First-principles data

r²SCAN+rVV10 run on Rb2BaPb2S4 (C2/m, #12) finished: electrons per atom (filled shells, Rb 4p) = 6.0, band centre from the valence band top (filled shells, Rb 4p) = -11.01 eV, electrons per atom (filled shells, Ba 5p) = 6.0, band centre from the valence band top (filled shells, Ba 5p) = -12.14 eV, electrons per atom (filled shells, Pb 6s) = 1.8, band centre from the valence band top (filled shells, Pb 6s) = -7.33 eV
r²SCAN+rVV10 run on Ba2PtSb2 (C2/m) finished: elastic constant (C44) = 26.1 GPa, elastic constant (C55) = 27.1 GPa, elastic constant (C66) = 16.5 GPa, elastic constant (C15) = -4.8 GPa, elastic constant (C25) = -1.8 GPa, elastic constant (C35) = -4.0 GPa